AlN, Li-on-Al substitution paired with a C-on-N substitution (LiAl–CN), charge 0, spin 1/2, about Cs symmetry, nucleus: N with 4 Al at 1.86 to 1.88 Å, 2.79 Å from the atom with the most spin, mean of 2 alike by PBEsol on HSE06 geometries (remark: this charge is never the stable one) -> a_iso(¹⁴N) 1.59 MHz, axial part b of the ¹⁴N hyperfine interaction (A∥ = a_iso + 2b) 1.71 MHz, e²Qq/h (¹⁴N) 0.47 MHz, atomic spin population (Voronoi partitioning) 0.030 electrons
amorphous indium-zinc oxide (1:3 In:Zn), Zn atom (neighbours O at 1.90, 1.98 and 1.98 Å; H at 1.67 Å; nearest metal Zn at 2.82 Å; 1.67 Å from the defect) at an O vacancy holding one H (charge +1; as H on metal; the missing O was bonded to 1 In and 3 Zn; nearest metals Zn at 1.8 Å, In at 2.1 Å, Zn at 2.5 Å, Zn at 2.6 Å and Zn at 2.9 Å) by r²SCAN (remark: not checked against measurements; a learned potential made the glass; without the cell's charged background, about 0.2 eV higher per unit of positive charge; with the core hole its sign may differ) -> initial-state Zn 1s core-level binding energy shift relative to the Zn average in the defect-free film 0.45 eV, change in the atom's initial-state Zn 1s binding energy on introducing the defect 0.73 eV
regular Si-Si bond near the SiO₂/Si(001) interface with an O atom added, z = 0.2 Å into amorphous SiO₂, with z = 0 at interface 2 by r²SCAN (remark: one site in one model; not checked against measurements) -> Eb(O) at constant q = 0 (vs. free O atom, Eb > 0 means bound) 7.04 eV, oxygen binding energy referenced to the free atom for a Fermi level at the silicon valence band edge (positive when bound) 7.04 eV, dissociation energy to release a free O atom with the Fermi level at midgap of Si (positive if bound) 7.04 eV, dissociation energy to release a free O atom with the Fermi level at the CBM of Si (positive if bound) 7.04 eV
a Si vacancy near the interface of Al2O3 on Si(001), 4.6 Å into the Si from interface 2, the lower (001) face of Si against Al2O3, at a site bonded to 4 Si by HISS (remark: one site in one model; shallow levels aren't counted; a nearby site is lower; a lower state of another sort isn't counted) -> q(EF = E_VBM), Si 1 e, defect charge state with the Fermi level at the Si conduction band edge -2 e
tetragonal TaP (I4₁md, tetragonal), freestanding 1.14 nm (001) film, non-symmetric slab, 8 layers of atoms, tantalum-terminated upper face decorated with ordered fluorine adatoms (9 nm⁻²), at 300 K, current parallel to the more resistive <100> axis in the film plane by r²SCAN (remark: not checked against measurements; for the clean film: magnetic here, unlike the bulk, perhaps spuriously; for the clean film: functionals differ widely on its moments) -> ballistic conductance ratio G/G_clean (same crystallographic direction) 0.809
alpha-Al2O3 (R-3c), C on Al's site next to Ga on Al's site, charge +2, spin 1/2, about C1 symmetry, nucleus: O with 3 Al at 1.77 to 1.87 Å, 2.74 Å from the atom with the most spin by DD-PBE0 on HSE06 geometries -> isotropic part of the ¹⁷O hyperfine tensor -3.91 MHz, ¹⁷O dipolar hyperfine coupling T (A∥ = a_iso + 2T) -3.18 MHz, ¹⁷O quadrupolar coupling constant CQ 3.83 MHz, atomic spin population (Voronoi partitioning) 0.016 electrons
cubic diamond (C), vacancy paired with N at a substitutional site (VC–NC), net magnetization 2 μB (q = -1), 1 μB (q = -2) by HISS (remark: such values missed their lab check) -> Franck–Condon energy EFC in final charge state -1, from the ground-state geometry of initial charge state -2 0.11 eV, dimensionless Huang–Rhys coupling constant S for the defect relaxing in charge state -1 from its charge -2 geometry 1.3, effective vibrational energy ħΩ of the charge -1 state along the -1/-2 configuration coordinate 83 meV, Franck–Condon energy EFC in final charge state -2, from the ground-state geometry of initial charge state -1 0.12 eV, dimensionless Huang–Rhys coupling constant S for the defect relaxing in charge state -2 from its charge -1 geometry 1.3, effective vibrational energy ħΩ of the charge -2 state along the -1/-2 configuration coordinate 86 meV
adsorbate-free (-111) face of monoclinic-phase HfO₂, band of the antisymmetric deformation of CH3 bonded to Si (6 modes per cell) at the reacting site after the step SiMe3Cl → SiMe3* + Cl*, simulation cell of 1.3 nm² by r2SCAN+rVV10 (remark: such values missed their lab check in r2SCAN+rVV10; the product may have lower forms) -> harmonic vibrational frequency of the band's lowest mode 1432 cm⁻¹, position of the band's highest-lying mode in the harmonic approximation 1463 cm⁻¹
Al7BN8 (Cm), Re on B's site, an ordered alloy by HSE -> q_min (lowest stable charge state) -2 e
amorphous indium-gallium oxide (2:1 In:Ga), In atom (bonded to 6 O; 3.90 Å from the defect) at interstitial H (charge -1; as H on metal; nearest metals Ga at 1.7 Å, In at 1.9 Å, Ga at 3.0 Å, In at 3.2 Å and In at 3.4 Å) by r²SCAN (remark: such values missed their lab check, which had only other elements; a learned potential made the glass; the structure isn't a minimum in HSE06; usually not the lowest form at this charge; the sign means little, as η is near 1) -> ¹¹⁵In quadrupolar coupling constant C_Q 90 MHz, ηQ 0.93
platinum in place of an niobium atom in amorphous Ni₆₀Nb₄₀, avg. over sites by RPBE on r2SCAN geometries (remark: not checked against measurements; a learned potential made the glass; only 2 sites gave a value) -> E_f of the substitutional defect relative to bulk Pt and bulk Nb -0.73 eV
ScBr₃ + SiF₄ → ScBr₂F + SiBrF₃ ligand-exchange transition state in the gas phase, on the singlet potential energy surface by ωB97X-D3(BJ) -> Si···Br separation in the nascent bond 2.51 angstrom, MBO of the forming Si–Br bond 0.64
a single Ti adatom on Mo(110) under 3% of biaxial compression by transition-state theory on RPBE with r2SCAN+rVV10's prefactor (remark: not checked against measurements) -> site-to-site jump frequency per path along the easiest direction at 25 °C 1.6e+07 s⁻¹, site-to-site jump frequency per path along the easiest direction at 100 °C 1.8e+08 s⁻¹, site-to-site jump frequency per path along the easiest direction at 250 °C 3e+09 s⁻¹, site-to-site jump frequency per path along the easiest direction at 400 °C 1.4e+10 s⁻¹
α-cristobalite SiO2(101) with 4.9 single silanols per nm², reaction O-WF5* + iPrOH → O-WF4(OiPr)* + HF (co-reactant's ligand exchange; following O-H* + WF6 → O-WF5* + HF; the grafted W is bonded to one O of the surface), 1.63 nm² cell by HSE06-D3(BJ)//r2SCAN+rVV10 -> computed thin-slab band gap with surface states for the starting surface 4.51 eV, top of the slab's occupied states referenced to vacuum before the step -9.41 eV, E_LUMO − E_vac of the slab before reaction -4.90 eV, computed HOMO–LUMO gap of the thin slab at the TS (including surface states) 4.62 eV, computed band gap of the thin slab after the reaction step (surface states included, any gas-phase product removed) 4.94 eV, E_HOMO (slab, vs. vacuum, after reaction, any gas product removed) -8.92 eV
zincblende Ge₀.₅Si₀.₅, Na-on-Si substitution (NaSi), ordered structure, neutral charge state with 1 unpaired electron by HSE06 (partly with r2SCAN force constants) + T-matrix and Boltzmann transport (remark: the same calculation in r2SCAN missed its lab check; leaves out scattering by the defect's spin or reorientation; may not be converged in the phonon mesh; the change in the bonds probably reaches beyond the atoms calculated; rough, as its spin state depends on the k-points; the real, disordered material conducts heat much less well; rough, as an atom is too loosely held to be harmonic) -> kL (300 K, defect conc. 1e17 cm⁻³) 132 W/mK, phononic thermal conductivity at 300 K with 1 × 10¹⁸ defects per cubic centimeter 124 W/mK, lattice heat conductivity for 1 × 10¹⁹ defects per cubic centimeter at 300 K 88.0 W/mK, lattice contribution to the thermal conductivity at 300 K with 1 × 10²⁰ defects per cm³ 29.9 W/mK
4H-SiC, Sc-on-Si substitution paired with a Cl-on-C substitution (ScSi–ClC), 4H polytype, charge -1, spin 1/2, on the hexagonal site of C and the quasi-cubic site of Si, about C1 symmetry, nucleus: Cl with 2 Si at 2.14 to 2.38 Å and 1 Sc at 2.33 Å, part of the defect, 2.38 Å from the atom with the most spin by DD-PBE0 on HSE06 geometries (remark: the isotropic part lacks core polarization) -> isotropic hyperfine parameter A_iso of chlorine-35 45.7 MHz, b(³⁵Cl) (with A∥ = a + 2b) 2.58 MHz
adsorbed NH₂NH on Ir(111) with preadsorbed CH₂CHCH₂ at 2.9 per nm², A = 1.03 nm² by rev-vdW-DF2 (remark: the layer rearranges into a higher form than its reference, and a lower one may exist) -> q_Bader(ads) -0.16 e, ΔWF on adsorption -0.21 eV, highest unscaled harmonic adsorbate frequency ω_max 3348 cm⁻¹
HCOOH adsorbed on Ru(0001) precovered with 0.6 cymene per nm², 1.59 nm² cell, cymene: p-cymene by r2SCAN+rVV10//rev-vdW-DF2 (remark: the same calculation in rev-vdW-DF2 missed its lab check on clean surfaces; the clean surface's cell may differ in width) -> adsorption energy difference from the bare surface (positive if weaker) 0.05 eV
Rh(acac)(cod) adsorbed on Rh(111) precovered with 7.6 O per nm², 1.57 nm² cell, acac: acetylacetonate, cod: 1,5-cyclooctadiene by optB88-vdW//rev-vdW-DF2 (remark: the same calculation in rev-vdW-DF2 missed its lab check on clean surfaces; the layer rearranges into a higher form than its reference, and a lower one may exist; the layer has a lower arrangement that the search missed; the search may have missed a lower arrangement of the layer) -> adsorption energy, with more negative values meaning stronger binding -1.95 eV, adsorption energy difference from the bare surface (positive if weaker) 0.79 eV
hexagonal La₂O₃, interstitial H paired with an O vacancy (Hᵢ–V_O), charge +1, at a 6-fold site of O, D3d symmetry, local vibrational mode: the highest of 2 by PBEsol at r2SCAN's lattice (remark: the H fills the vacancy) -> ω_harm (70-site cell, 1 k-point) 725 cm⁻¹
reaction H2* → 2 H* on Ni/Si-terminated NiSi(111) precovered with 1.9 (EtCp) per nm², A = 1.54 nm² by rev-vdW-DF2 (remark: this method missed its lab check on clean surfaces' barriers) -> energy barrier for the surface reaction from the adsorbed initial state 0.29 eV, reverse activation barrier from the separately adsorbed products 1.39 eV
a shorted capacitor of wurtzite Al0.67Sc0.33N (0001) between Pt(111) electrodes, 8 cation planes thick, ordered alloy with zigzag chains of the rarer cation, fcc Pt strained to fit the film, single domain, with In in place of all the outermost cations at its top interface, polarized toward the top interface by r2SCAN+rVV10 (remark: not checked against measurements; a band edge is near the Fermi level in r2SCAN+rVV10, so carriers may spill into the film) -> out-of-plane polarization at the film center normalized to the bulk value 106 %
antipolar Pbca phase of Hf₀.₅Zr₀.₅O₂ with Sc substituted on 12.5% of the cation sites and 3.12% of the O sites vacant for charge compensation, epitaxially strained to the (111) plane of the polar phase at -2% biaxial strain, in its own lowest-energy orientation, single Hf₁₄Zr₁₄Sc₄O₆₂ SQS by r²SCAN (remark: not checked against measurements; the polar phase is strongly distorted) -> energy relative to the polar orthorhombic Pca2_1 film 0.8 meV per formula unit
gas-phase reaction Zr(SiMe3)(OMe)3 → Zr(OMe)3 + SiMe3 by a collision-limit estimate on r2SCAN-D4//PBE0-D3(BJ) (remark: not checked against measurements) -> common logarithm of an upper bound on the high-pressure-limit rate constant in s⁻¹ at 400 °C 1.9